orthorhombic Br₃F [Cmc2₁, #36] (at 6 GPa) was studied in rev-vdW-DF2, where its m_h* (harmonic average over directions) equals 1.324 m₀.